First-principles data

Formula & Theory & d$_{max}$(C-O) within the adsorbate [angstrom] \\
\hline
Cu(CH3C(O)CHC(CH2)O) adsorbed on Al/Cu-terminated η2-CuAl(001) (axes b < c < a) & rev-vdW-DF2 & 1.34 \\